- a-InGaZnO4 (cooling rate 270 K/ps), O atom (neighbours Ga at 1.78 Å (which has 4 O), Zn at 1.89 Å (4 O), Zn at 1.96 Å (6 O); 3.32 Å from the defect) at an O vacancy (charge +2; the missing O was bonded to 1 Ga and 2 Zn; nearest metals Ga at 2.0 Å, Ga at 3.0 Å, Zn at 3.0 Å, Zn at 3.0 Å and Ga at 3.1 Å): r2SCAN ΔSCF (remark: not checked against measurements; a learned potential made the glass; includes a lasting rearrangement of the glass; without the cell's charged background, about 0.2 eV higher per unit of positive charge) oxygen 1s core-level binding energy minus its mean value in the film without defects 0.48 eV